First-principles data

At the r2SCAN meta-GGA level, NiPtO3 [R-3] shows a net magnetic moment of 0.00 μB per atom.
When BiFeO3 (perovskite) is measured, the saturation moment per atom is 0.01 μB (in a saturating field, 5 K, weak ferromagnetism of canted antiferromagnet, epitaxial film, SQUID magnetometry). At the HSE06 hybrid DFT level, rhombohedral BiFeO3 [R3c, No. 161] (-2% biaxial strain in the (10-10) plane) shows a net magnetic moment of 0.00 μB per atom.
According to r2SCAN meta-GGA, Nb2VCu [Ama2] has a net magnetic moment of 0.31 μB per atom.
According to AM05, TiV2MoO6 [R3] has a net magnetic moment of 0.20 μB per atom.
At the DFT-LDA level, Mg2TiCd [P4/mmm, No. 123] (remark: not the ground state) shows a net magnetic moment of 0.00 μB per atom.
According to HISS, VTl2F4 [I4/mmm] (+0.8% biaxial strain in the (001) plane) has a net magnetic moment of 0.43 μB per atom.
According to HSE06 hybrid DFT, FeRh3Al2 [P4/mmm] (-1.5% uniaxial strain along [100]) has a net magnetic moment of 0.77 μB per atom.
At the DFT (PBEsol) level, Ni2Pt [P-3m1, No. 164] shows a net magnetic moment of 0.55 μB per atom.
According to DFT (PBEsol), Ti3PbB [Pm-3m] (on the lattice of Ti3GaB) has a net magnetic moment of 0.00 μB per atom.
According to optB86b-vdW, Mg3Mn2HgS6 [P3m1] (remark: not the ground state) has a net magnetic moment of 0.83 μB per atom.
At the DD-PBE0 level, NiO [R-3m] (-2.25% uniaxial strain along [11-20]) shows a net magnetic moment of 0.00 μB per atom.
According to rVV10, NbReSe2Te2 [P3m1, No. 156] (remark: doubtful: two programs disagree under rVV10) has a net magnetic moment of 0.02 μB per atom.
According to DFT (PBEsol), PuCl3 [P63/m] (+4.5% biaxial strain in the (0001) plane, other dimensions held) has a net magnetic moment of 1.25 μB per atom.
According to optB88-vdW, CaMnTe2O8 [C2/m, No. 12] has a net magnetic moment of 0.25 μB per atom.
At the r2SCAN meta-GGA level, Ti2Mn3Fe [R-3m, No. 166] (on the lattice of Sc2Mn3Fe) (remark: doubtful) shows a net magnetic moment of 0.93 μB per atom.
At the DFT (PBEsol) level, FePtO3 [R-3] (remark: not the ground state) shows a net magnetic moment of 0.00 μB per atom.